At the LAK with a full core hole on r2SCAN geometries level, an O atom (neighbours Ga at 1.89 Å (which has 4 O), Zn at 2.06 Å (6 O), Ga at 2.12 Å (5 O), In at 2.14 Å (5 O)) in amorphous In-Ga-Zn-O (In:Ga:Zn = 3:1:2) (defect-free, melt-quenched sample 6, broadened by 1 eV, energy scale aligned to the experimental peak of ZnO) (remark: not checked against measurements; a learned potential made the glass) shows a peak cross-section of the O K-edge absorption (1st of 3 peaks) of 1.03 Mb, a peak cross-section of the O K-edge absorption (2nd of 3 peaks) of 0.89 Mb and a peak cross-section of the O K-edge absorption (3rd of 3 peaks) of 0.39 Mb. According to LAK with a full core hole on r2SCAN geometries, an O atom (of a hydroxyl; neighbours Ga at 2.10 Å (which has 5 O), In at 2.19 Å (6 O), In at 2.28 Å (6 O); H at 0.975 Å; 0.98 Å from the defect) at interstitial H (charge +1; as a hydroxyl; nearest metals In at 2.5 Å, Ga at 2.7 Å, In at 2.7 Å, In at 2.8 Å and Ga at 2.9 Å) in non-crystalline In-Ga oxide of metal composition In:Ga = 1:1 (broadened by 1 eV, energy scale aligned to the experimental peak of ZnO) (remark: not checked against measurements; a learned potential made the glass) has a peak cross-section of the O K-edge absorption (the only peak) of 1.31 Mb. At the r2SCAN with a full core hole level, an O atom (neighbours Zn at 1.91 Å (which has 3 O), Zn at 1.98 Å (4 O), Zn at 2.05 Å (4 O), In at 2.27 Å (5 O); 1.65 Å from the defect) at an O vacancy (charge +2; the missing O was bonded to 4 Zn; nearest metals Zn at 1.9 Å, Zn at 2.2 Å, Zn at 2.5 Å, Zn at 2.5 Å and Zn at 3.3 Å) in amorphous In-Zn oxide (In:Zn = 1:5) (1 eV broadening, energy scale calibrated to ZnO's measured peak) (remark: not checked against measurements; a learned potential made the glass) shows a peak cross-section of the O K-edge absorption (1st of 4 peaks) of 1.20 Mb, a peak cross-section of the O K-edge absorption (2nd of 4 peaks) of 0.69 Mb, a peak cross-section of the O K-edge absorption (3rd of 4 peaks) of 0.44 Mb and a peak cross-section of the O K-edge absorption (4th of 4 peaks) of 0.46 Mb. According to r2SCAN with half a core hole, an O atom (neighbours Ga at 1.79 Å (which has 4 O), Ga at 1.93 Å (5 O), In at 2.17 Å (6 O)) in non-crystalline In-Ga oxide of metal composition In:Ga = 1:5 (quenched structure 3 without defects, reorganized into a lower-energy form, spectrum broadened by 1 eV, energy scale aligned using the measured ZnO peak) (remark: not checked against measurements; a learned potential made the glass) has a peak cross-section of the O K-edge absorption (1st of 3 peaks) of 1.24 Mb, a peak cross-section of the O K-edge absorption (2nd of 3 peaks) of 0.91 Mb and a peak cross-section of the O K-edge absorption (3rd of 3 peaks) of 0.86 Mb.